Formula & Case & Functional & Remark & Result \\
\hline
clean TiN(100) surface & ordered monolayer of the phosphonic acid C12H11O3P (R-PO(OH)2 → RPO3H* + ½ H2, R = biphenyl-4-yl) & r²SCAN+rVV10 on rev-vdW-DF2 geometries & not checked against measurements; a small difference, which magnifies errors & reaction energy ΔE$_r$ per molecule inserted into the monolayer (from 3.20 to 3.74 molecules/nm², negative if downhill) -5.1 eV; reaction energy ΔE$_r$ per molecule inserted into the monolayer (from 3.74 to 4.48 molecules/nm², negative if downhill) -3.3 eV \\
bare monoclinic ZrO2(-111) & ordered monolayer of the phosphonic acid C18H39O3P (R-PO(OH)2 → RPO3H* + H*, R = octadecyl, H* on a surface anion) & optB88-vdW on rev-vdW-DF2 geometries & not checked against measurements; a small difference, which magnifies errors; at one density or more, a proton has passed between the heads, so the equation gives their average form; at one density or more, protons moved, so the layer isn't quite the equation's product & reaction energy ΔE$_r$ per molecule inserted into the monolayer (from 2.25 to 4.51 molecules/nm², negative if downhill) -4.0 eV \\
a-HfO$_2$ (6.7 OH/nm²) & inhibitor layer of trichloro(propyl)silane (bound by Si(nPr)Cl3 + H* → SiC3H7Cl2* + HCl), 1.19 nm² cell & optB88-vdW//r²SCAN+rVV10 & r2SCAN+rVV10 missed its lab check on layers' densities and losses; one patch of a glass that a learned potential made & reaction energy per molecule for raising the grafting density from 0 to 0.8 nm⁻² -1.08 eV; reaction energy per molecule for raising the grafting density from 0.8 to 1.7 nm⁻² -0.95 eV; reaction energy per molecule for raising the grafting density from 1.7 to 2.5 nm⁻² -0.67 eV; reaction energy per molecule for raising the grafting density from 2.5 to 3.3 nm⁻² -0.27 eV \\
unmodified tungsten (110) & ordered monolayer of the thiol C4H10S (R-SH → RS* + ½ H2, R = butyl) & optB88-vdW on rev-vdW-DF2 geometries & not checked against measurements; a small difference, which magnifies errors & reaction energy ΔE$_r$ per molecule inserted into the monolayer (from 3.54 to 4.04 molecules/nm², negative if downhill) -2.5 eV; reaction energy ΔE$_r$ per molecule inserted into the monolayer (from 4.04 to 4.72 molecules/nm², negative if downhill) -2.6 eV \\
methyl-terminated amorphous SiO$_2$ with residual OH (2.8 Si-CH$_3$ and 1.4 OH per nm²), a model of SiOCH & inhibitor layer of aniline (bound by aniline → C6H6N* + H*, opening a bond of the surface), 1.45 nm² cell & rev-vdW-DF2//r²SCAN+rVV10 & r2SCAN+rVV10 missed its lab check on layers' densities and losses; one patch of a glass that a learned potential made; sensitive to the site; the slab may have a lower form; this layer may not form & reaction energy per molecule for raising the grafting density from 0 to 0.7 nm⁻² -0.88 eV; reaction energy per molecule for raising the grafting density from 0.7 to 1.4 nm⁻² -0.62 eV; reaction energy per molecule for raising the grafting density from 1.4 to 2.1 nm⁻² -0.34 eV; reaction energy per molecule for raising the grafting density from 2.1 to 2.8 nm⁻² -0.20 eV; reaction energy per molecule for raising the grafting density from 2.8 to 3.4 nm⁻² -0.29 eV; reaction energy per molecule for raising the grafting density from 3.4 to 4.1 nm⁻² -0.13 eV \\
unmodified copper (111) & ordered monolayer of the phosphonic acid C10H6F17O3P (R-PO(OH)2 → RPO3* + H2, R = 1H,1H,2H,2H-perfluorodecyl) & optB88-vdW on rev-vdW-DF2 geometries & not checked against measurements; a small difference, which magnifies errors & reaction energy ΔE$_r$ per molecule inserted into the monolayer (from 2.60 to 3.04 molecules/nm², negative if downhill) -3.0 eV; reaction energy ΔE$_r$ per molecule inserted into the monolayer (from 3.04 to 3.64 molecules/nm², negative if downhill) -2.3 eV \\
bare m-WO$_3$(001) surface & ordered monolayer of the carboxylic acid C5H10O2 (R-COOH → RCOO* + H*, R = butyl, H* on a surface anion) & r²SCAN+rVV10 on rev-vdW-DF2 geometries & not checked against measurements; a small difference, which magnifies errors; at one density or more, protons moved, so the layer isn't quite the equation's product & reaction energy ΔE$_r$ per molecule inserted into the monolayer (from 1.84 to 3.69 molecules/nm², negative if downhill) -1.5 eV \\
a-Al$_2$O$_3$ (7.2 OH/nm²) & inhibitor layer of acetylacetone (enol) (bound by Hacac + OH* → C5H7O2* + H2O), 1.11 nm² cell & rev-vdW-DF2//r²SCAN+rVV10 & r2SCAN+rVV10 missed its lab check on layers' densities and losses; one patch of a glass that a learned potential made; the slab has a lower form & reaction energy per molecule for raising the grafting density from 0 to 0.9 nm⁻² -0.56 eV; reaction energy per molecule for raising the grafting density from 0.9 to 1.8 nm⁻² -0.52 eV; reaction energy per molecule for raising the grafting density from 1.8 to 2.7 nm⁻² 0.08 eV; reaction energy per molecule for raising the grafting density from 2.7 to 3.6 nm⁻² 0.20 eV; reaction energy per molecule for raising the grafting density from 3.6 to 4.5 nm⁻² 1.14 eV \\
a-Si$_3$N$_4$ with 4.3 NH$_2$/nm² and 4.3 NH/nm² & inhibitor layer of trichloro(propyl)silane (bound by Si(nPr)Cl3 + H* → SiC3H7Cl2* + HCl), 1.16 nm² cell & rev-vdW-DF2//r²SCAN+rVV10 & r2SCAN+rVV10 missed its lab check on layers' densities and losses; one patch of a glass that a learned potential made; sensitive to the site; the slab has a lower form & reaction energy per molecule for raising the grafting density from 0 to 0.9 nm⁻² -0.52 eV; reaction energy per molecule for raising the grafting density from 0.9 to 1.7 nm⁻² -0.21 eV; reaction energy per molecule for raising the grafting density from 1.7 to 2.6 nm⁻² 0.13 eV; reaction energy per molecule for raising the grafting density from 2.6 to 3.4 nm⁻² 0.72 eV \\
bare Co(0001) slab & inhibitor layer of butanal (bound by butanal → C4H7O* + ½ H2), 1.47 nm² cell & r²SCAN+rVV10 & this method missed its lab check on layers' densities and losses & reaction energy per molecule for raising the grafting density from 4.1 to 4.8 nm⁻² -1.05 eV; reaction energy per molecule for raising the grafting density from 4.8 to 5.4 nm⁻² -0.49 eV; reaction energy per molecule for raising the grafting density from 5.4 to 6.1 nm⁻² -0.59 eV; reaction energy per molecule for raising the grafting density from 6.1 to 6.8 nm⁻² 1.05 eV \\
bare Mo(110) slab & inhibitor layer of butylamine (bound by BuNH2 → C4H10N* + ½ H2), 1.54 nm² cell & r²SCAN+rVV10 & this method missed its lab check on layers' densities and losses & reaction energy per molecule for raising the grafting density from 0 to 0.7 nm⁻² -1.77 eV; reaction energy per molecule for raising the grafting density from 0.7 to 1.3 nm⁻² -1.65 eV; reaction energy per molecule for raising the grafting density from 1.3 to 2 nm⁻² -1.64 eV; reaction energy per molecule for raising the grafting density from 2 to 2.6 nm⁻² -1.64 eV; reaction energy per molecule for raising the grafting density from 2.6 to 3.3 nm⁻² -1.64 eV; reaction energy per molecule for raising the grafting density from 3.3 to 3.9 nm⁻² -1.69 eV \\
a-TiO$_2$ (4.1 OH/nm²) & inhibitor layer of aniline (bound by aniline + OH* → C6H6N* + H2O), 1.46 nm² cell & optB88-vdW//r²SCAN+rVV10 & r2SCAN+rVV10 missed its lab check on layers' densities and losses; one patch of a glass that a learned potential made & reaction energy per molecule for raising the grafting density from 0 to 0.7 nm⁻² -0.09 eV; reaction energy per molecule for raising the grafting density from 0.7 to 1.4 nm⁻² 0.19 eV; reaction energy per molecule for raising the grafting density from 1.4 to 2 nm⁻² 0.24 eV \\